Calculated properties

| Compound | System | Theory | Remark | Result | observed |
|---|---|---|---|---|---|
| Sc(0001) in contact with Ta$_{2}$C(0001) (anti-CdI2 type) | - | r²SCAN+rVV10 | - | ideal work of separation 3.95 J/m²; min(W$_{sep}$, 2γ_metal) 3.00 J/m²; θ$_{c}$ 0 deg; equilibrium interfacial distance d$_{0}$ 2.56 Å | - |
| P42/mnm IrO2(101) on P-1 HfZrO4(110) [baddeleyite (110)] | - | r²SCAN+rVV10 with HSE06 band edges | this method failed a lab check: a barrier's change between two metals on one substrate | n-SBH 2.72 eV; p-SBH 2.64 eV | - |
| crystalline NbZn in contact with amorphous HfSiO$_{4}$, interfacial oxygen 2 nm⁻² | - | r²SCAN | a learned potential made the glass; this method failed its lab check | effective work function (EWF) 4.214 eV | - |
| R-3 In6WO12(12-3-1) on R-3m AgScO2(01-12) | - | r²SCAN+rVV10 with HSE06 band edges | - | VBO (film − the substrate) -1.35 eV; CBO (film − the substrate) -1.15 eV | - |
| Ca in contact with amorphous ZrO$_{2}$ | - | r²SCAN | a learned potential made the glass | electrode work function (WF) after interface cleavage 2.894 eV | - |
| β-In$_{0.25}$Ga$_{1.75}$O$_{3}$/β-In$_{0.5}$Ga$_{1.5}$O$_{3}$ interface, (010) orientation, at the in-plane lattice constant of β-In$_{0.5}$Ga$_{1.5}$O$_{3}$ | - | a dielectric-dependent hybrid with spin–orbit coupling | this method failed a lab check: barrier for holes | VBO (first layer − the second layer) -0.016 eV | - |
| orthorhombic PbO(100)/tetragonal PtS(112) interface | - | r²SCAN+rVV10 | - | ideal work of separation 0.56 J/m²; shortest interfacial contact distance 2.70 Å; interface dipole potential -1.55 eV | - |
| cubic KMgF$_{3}$(100)/cubic GaSb(100) interface | - | r²SCAN+rVV10 | - | ideal work of separation 0.30 J/m²; shortest interfacial contact distance 2.15 Å; interface dipole potential -0.91 eV | - |
| W$_{3}$Au in contact with amorphous Al$_{2}$O$_{3}$ | - | r²SCAN with HSE06 band edges | a learned potential made the glass; doubtful | p-SBH 3.904 eV | - |
| perovskite YCrO$_{3}$(110) covered by rhombohedral GaF$_{3}$(01$\bar{1}$2) | - | r²SCAN+rVV10 with HSE06 band edges | - | VBO (film − the substrate) -4.45 eV; CBO (film − the substrate) -1.12 eV | - |
| As in place of Si at the interface of CoSi2(111) on Si(111), type B | 1.95×10¹⁴ per cm² | r²SCAN | the contact is strongly strained; an idealized interface; this method failed its lab check | total energy with the impurity replacing Si in the interior of Si minus that with it at the main interface site 0.79 eV; relative energy ΔE (Si site, Si atomic layer 6, main interface site = 0) 0.70 eV; energy for Si-site substitution in the third atomic layer of Si with respect to the main interfacial site 0.54 eV; energy difference ΔE (substitutional site in the 2nd Si atomic plane minus main interfacial site) 0.00 eV; E(Si site, 1st atomic layer of Si) − E(main interface site) 0.42 eV; total energy with the impurity replacing Si in the first atomic layer of CoSi$_{2}$ minus that with it at the main interface site 0.84 eV | - |
| NiSi(100)/Si(111) interface with B substituted for Si | areal density 1.3 × 10¹⁴ cm⁻² | r²SCAN | a nearly equal site gives another shift; the contact is strongly strained; an idealized interface; this method failed its lab check | total energy with the impurity replacing Si in the interior of Si minus that with it at the main interface site 0.60 eV; relative energy ΔE (Si site, Si atomic layer 6, main interface site = 0) 0.31 eV; energy for Si-site substitution in the third atomic layer of Si with respect to the main interfacial site 0.01 eV; energy difference ΔE (substitutional site in the 2nd Si atomic plane minus main interfacial site) 0.01 eV; E(Si site, 1st atomic layer of Si) − E(main interface site) 0.00 eV; energy at the Si site in bulk NiSi relative to the main interface site 1.10 eV | - |
| crystalline Cr$_{3}$Nb in contact with amorphous ZrO$_{2}$, interfacial oxygen 4.5 nm⁻² | - | r²SCAN | a learned potential made the glass | electrode work function (WF) after interface cleavage 4.837 eV; unrelaxed W$_{sep}$ 3.123 J/m² | - |
| Al$_{0.625}$Ga$_{0.375}$P/In$_{0.3125}$Ga$_{0.6875}$P interface, (001) orientation, at the in-plane lattice constant of GaP | - | HSE06 with spin–orbit coupling | - | CBO (second layer − the first layer) 0.269 eV; VBO (first layer − the second layer) -0.498 eV; calculated E$_{g}$(first layer) 2.206 eV; calculated E$_{g}$(second layer) 1.977 eV | - |
| trigonal CaMg$_{2}$As$_{2}$(0001) covered by stannite Cu$_{2}$CdSnTe$_{4}$(101) | - | r²SCAN+rVV10 with HSE06 band edges | - | VBO (film − the substrate) -0.07 eV; CBO (film − the substrate) -1.40 eV | - |
| monolayer MoTe$_{2}$ supported on NbSe$_{2}$ | - | r²SCAN+rVV10 | - | unrelaxed work of adhesion 0.363 J/m²; monolayer–substrate separation 3.386 Å; WF of the contact 5.796 eV; change in E$_{vac}$ after adding the 2D layer -0.725 eV | - |
| 1L-HfNBr/1L-GaS | - | r²SCAN+rVV10 | - | binding energy per unit area 13.39 meV Å⁻²; interlayer distance d 3.551 Å; interface dipole energy -0.032 eV | - |
| hexagonal TaB$_{2}$(0001)/rock-salt PaN(111) interface | - | r²SCAN+rVV10 | - | ideal work of separation 4.75 J/m²; shortest interfacial contact distance 2.47 Å; ΔΦ (film relative to the substrate) 3.14 eV | - |
| δ-NbN(100)/tetragonal YPO$_{4}$(110) interface | - | r²SCAN+rVV10 | this method failed a lab check: work of separation | ideal work of separation 0.97 J/m² | - |
| hexagonal Ti$_{2}$AlC(0001)/L10 MnPt(110) interface | - | r²SCAN+rVV10 | - | shortest interfacial contact distance 2.60 Å | - |
| VPt/O-terminated diamond(111) | - | r²SCAN | - | energy per unit interface area -4.02 J/m² | - |
| β-Al$_{0.25}$Ga$_{1.75}$O$_{3}$/β-Al$_{0.25}$In$_{0.25}$Ga$_{1.5}$O$_{3}$ interface, ($\bar{2}$01) orientation, at the in-plane lattice constant of β-Al$_{0.25}$Ga$_{1.75}$O$_{3}$ | - | a dielectric-dependent hybrid with spin–orbit coupling | - | CBO (second layer − the first layer) -0.109 eV; calculated E$_{g}$(first layer) 5.306 eV; calculated E$_{g}$(second layer) 5.080 eV | - |
| fcc Au(111) contact on SiC(110) [F$\bar{4}$3m] | - | r²SCAN+rVV10 with HSE06 band edges | this method failed a lab check: a barrier's change between two metals on one substrate | n-SBH 0.59 eV; p-SBH 1.63 eV | Au on SiC (4H): Schottky barrier for electrons 1.73 eV (n-type), Schottky barrier for holes 1.49 eV ((0001) face, p-type, C-V) |
| Y5Sn3 on 3C-SiC(110) | - | r²SCAN | - | energy per unit interface area 1.86 J/m² | - |
| In$_{0.1875}$Al$_{0.8125}$As/In$_{0.6875}$Ga$_{0.3125}$As$_{0.6875}$P$_{0.3125}$ interface, (001) orientation, at the in-plane lattice constant of InP | - | HSE06 with spin–orbit coupling | - | CBO (second layer − the first layer) -0.740 eV; VBO (first layer − the second layer) -0.221 eV; calculated E$_{g}$(first layer) 1.753 eV; calculated E$_{g}$(second layer) 0.792 eV | - |
| Co(0001) in contact with MgF$_{2}$(110) (rutile type) | - | r²SCAN+rVV10 | - | equilibrium interfacial distance d$_{0}$ 2.12 Å | - |
| In on AlGaSb2(001) | - | r²SCAN | - | energy per unit interface area 0.28 J/m² | - |
| P-4m2 AlInAs2(100) [zincblende (110)] on Aea2 Si2CN4(100) | - | r²SCAN+rVV10 | - | ideal work of separation 1.12 J/m²; shortest interfacial contact distance 1.85 Å; interface dipole potential -0.87 eV | - |
| AuCu/3C-SiC(001) | - | r²SCAN with HSE06 band edges | this method failed its lab check | n-SBH 0.13 eV; p-SBH 2.09 eV | - |
| Sn(100) in contact with MgGa$_{2}$O$_{4}$(001) (spinel type) | - | r²SCAN+rVV10 | this method failed a lab check: a work of adhesion's change between two substrates | ideal work of separation 0.39 J/m²; min(W$_{sep}$, 2γ_metal) 0.39 J/m²; θ$_{c}$ 110 deg | - |
| two-layer LuOBr slab | - | r²SCAN+rVV10 | - | W$_{sep}$ 0.277 J/m²; tangential stiffness 20.2 GPa/nm; interlayer gap between outermost atomic planes 2.840 Å | - |
| Sc2Sb on SiGe(001) | - | r²SCAN with HSE06 band edges | this method failed its lab check | n-SBH 0.38 eV; p-SBH 0.65 eV | - |